First-principles data

| crystal | space group | experiment | theory | result |
|---|---|---|---|---|
| monoclinic In$_{2}$Al$_{2}$As$_{3}$Bi | Pm, monoclinic | - | PBEsol | shear modulus (Hill average) 27.83 GPa; Young's modulus (Hill average) 71.47 GPa; Poisson's ratio (Hill average) 0.284; longitudinal speed of sound in a polycrystal 4.130 km/s; transverse speed of sound in a polycrystal 2.269 km/s; elastic Debye temperature 249.3 K |
| cubic titanium (Ti) | Fm$\bar{3}$m, cubic | Ti (P63/mmc): Young's modulus 110 GPa (annealed); Ti (α (hcp), P63/mmc): shear modulus 44 GPa (293 K) | EAM (force field) | shear modulus (Hill average) 34.02 GPa; Young's modulus (Hill average) 91.51 GPa; elastic constant C11 119.9 GPa; elastic constant C12 87.80 GPa; elastic constant C44 55.97 GPa |